Simulation summary

| formula | space group | system | theory | remark | vacuum work function [eV] | experimental value |
|---|---|---|---|---|---|---|
| C40 tantalum digermanide | - | (0001) face, 6.7 Å thin film | DFT-PBE | - | 4.36 | - |
| rock-salt manganous oxide | Fm3̄m | (0 0 1) face, 13.0 Å thin film | vdW-DF-C09 | not the ground state | 3.01 | - |
| Pb1 Ti3 | P6₃/mmc | (0001) face, 9.5 Å thin film | DFT (LDA) | - | 4.08 | - |
| ε-tantalum(III) nitride | P6̄2m | (101̄0) face, 12.1 Å thin film | DFT-PBE | - | 4.38 | TaN (phase not stated): work function 4.3 eV (film, approximate, gate metal) |
| ZrTiN2 | R-3m | (11-20) surface, 7.8 Å film | optB88-vdW | - | 2.64 | - |
| Ni1 Ti2 | - | (111)-oriented film, slab thickness of about 10 Å | DFT-PBE | - | 2.96 | - |
| rock-salt hafnium(III) nitride | Fm3̄m | (0 0 1) face, 6.8 Å thin film | DFT (r2SCAN) | - | 2.17 | HfN (Fm-3m): work function 3.7 eV |
| face-centered tetragonal indium metal | - | (0 0 1) face, 11.2 Å thin film | DFT (r2SCAN) | - | 4.10 | In (tetragonal, In type, I4/mmm): work function 4.08 eV |
| Al2 Cu1 | Cmcm | (0 1 0) face, 17.5 Å thin film | PBE+D3 | - | 4.38 | - |
| C1 Ge1 Si4 | Imm2 | (0 1 0) face, 5.4 Å thin film | DFT (LDA) | - | 4.96 | - |
| As2 Ca1 Ga2 | R3̄m | (112̄0) face, 6.1 Å thin film | DFT-PBE | doubtful | 3.94 | - |
| half-Heusler TaFeSb | F4̄3m | (1 1 0) face, 4.2 Å thin film | DFT (r2SCAN) | - | 4.16 | - |
| Al2 Ni1 Ru1 | P4/mmm | (1 1 0) face, 10.5 Å thin film | DFT-PBE | - | 4.79 | - |
| orthorhombic copper(II) sulphide | Cmcm | (0 0 1) face, 5.5 Å thin film | DFT-PBE | - | 5.33 | - |
| Li2GaPTe | - | (110) film, about 10 Å thick (on the ordered crystal's own axes), with Na for the outermost Li | DFT-PBE | - | 2.29 | - |
| Zn1 Zr2 | - | (100)-oriented film, slab thickness of about 8 Å | WC | - | 3.54 | - |
| Ni2 Ru1 Si6 | Immm | (1 1 0) face, 12.7 Å thin film | DFT-PBE | - | 4.94 | - |
| ordered W₀.₅Mo₀.₅Ni₂ | C2/m | (1 0 0) face, 3.8 Å thin film | DFT-PBEsol | - | 5.19 | - |
| C54 TiGe2 | Fddd | (100) surface, 6.2 Å film | revPBE | - | 3.89 | - |
| Al2 In1 P3 | P3m1 | two-dimensional crystal, number of layers: 2 | DFT (r2SCAN) | doubtful | 5.85 | - |
| Si4 Ta1 W1 | Cmmm | (0 1 0) face, 4.0 Å thin film | DFT-PBEsol | - | 4.45 | - |
| MnP-type nickel monosilicide | - | (0 0 1) face, 11.3 Å thin film | DFT-PBE | - | 4.47 | NiSi (Pnma): work function 4.84 eV |
| Al2 Cu1 Mg1 | Cmcm | (0 0 1) face, 14.2 Å thin film | PBE+D3(BJ) | - | 4.41 | - |
| titanium monosilicide | Cmmm | (0 1 0) face, 4.1 Å thin film | revPBE | - | 3.25 | - |
| Ag2 Al1 Sc1 | Fm3̄m | (1 1 0) face, 9.2 Å thin film | DFT-PBEsol | - | 4.10 | - |
| Au4 Lu1 Zr1 | C2/m | (1 0 0) face, 4.4 Å thin film | DFT-PBE | - | 4.71 | - |
| Mg1 Sn1 | Pmmn | (1 0 0) face, 10.6 Å thin film | DFT (LDA) | - | 3.98 | - |
| CoNiGeSi | P21 | (100) surface, 4.5 Å film | PW91 | - | 4.62 | - |
| L21 MnCo₂Sb | - | (1 1 0) face, 4.2 Å thin film | DFT-PBEsol | - | 4.40 | - |
| Ag1 W3 | Cmmm | (0 1 0) face, 6.6 Å thin film | DFT-PBE | - | 4.71 | - |
| Co2 Hf1 Si2 | I4/mmm | (1 0 0) face, 5.5 Å thin film | DFT-PBE | - | 4.54 | - |
| Ta3Ge4Si2 | C2 | (001) surface, 20.0 Å film | DFT-PBEsol | - | 4.38 | - |